Calculated properties

r2SCAN run on m-HfO₂, F–Y defect pair (F_O–Y_Hf), charge state 0, at the O site coordinated by 3 Hf at 2.04–2.14 Å (remark: such values missed their lab check) finished: initial-state chemical shift of the oxygen 1s binding energy, referenced to the perfect lattice, for the atom with the higher value of 2 distinct kinds lying 3.3 Å from the centre of the defect = 0.07 eV, initial-state O 1s BE shift vs. pristine bulk (one atom, 3.4 Å from defect center) = 0.06 eV, initial-state O 1s BE shift vs. pristine bulk (one atom, 3.5 Å from defect center) = 0.04 eV, average change in oxygen 1s binding energy from its perfect-crystal value for 2 atoms 3.6 Å from the defect center (initial-state approximation) = 0.08 eV, initial-state O 1s BE shift vs. pristine bulk (one atom, 4.8 Å from defect center) = 0.21 eV, initial-state O 1s BE shift vs. pristine bulk (one atom, 5.0 Å from defect center) = 0.23 eV
r2SCAN run on monoclinic ZrO2 [P21/c], Ca on Zr's site next to Cl on O's site, charge -1, on the O site with 3 Zr at 2.05 to 2.16 Å (remark: such values missed their lab check) finished: initial-state O 1s BE shift vs. pristine bulk (one atom, 3.7 Å from defect center) = 0.04 eV, O 1s binding energy shift from the defect-free crystal in the initial-state approximation, for one atom 3.9 Å from the defect centre (lower value of 2 site types at this distance) = -0.28 eV, initial-state chemical shift of the oxygen 1s binding energy, referenced to the perfect lattice, for the atom with the higher value of 2 distinct kinds lying 3.9 Å from the centre of the defect = -0.10 eV
r2SCAN run on MgO [Fm-3m], B on Mg's site next to Ti on Mg's site, charge +3 (remark: such values missed their lab check) finished: average change in oxygen 1s binding energy from its perfect-crystal value for 2 atoms 3.6 Å from the defect center (initial-state approximation) = 1.62 eV, initial-state O 1s BE shift vs. pristine bulk (one atom, 4.4 Å from defect center) = 1.08 eV
r2SCAN run on wurtzite BeO [P63mc], vacancy of O next to a vacancy of O, charge -2 (remark: such values missed their lab check) finished: initial-state O 1s core-level binding energy shift relative to the pristine crystal, averaged over 2 atoms at 2.3 Å from the defect center (lower value of 2 inequivalent site types at that distance) = -1.42 eV, initial-state O 1s core-level binding energy shift relative to the pristine crystal, averaged over 2 atoms at 2.3 Å from the defect center (higher value of 2 inequivalent site types at that distance) = -1.15 eV, average change in oxygen 1s binding energy from its perfect-crystal value for 2 atoms 3.0 Å from the defect center (initial-state approximation) = -0.94 eV, initial-state O 1s core-level binding energy shift relative to the pristine crystal, averaged over 2 atoms at 3.5 Å from the defect center (lower value of 2 inequivalent site types at that distance) = -0.95 eV, initial-state O 1s core-level binding energy shift relative to the pristine crystal, averaged over 2 atoms at 3.5 Å from the defect center (higher value of 2 inequivalent site types at that distance) = -0.81 eV, initial-state O 1s BE shift vs. pristine bulk (one atom, 3.6 Å from defect center) = -2.36 eV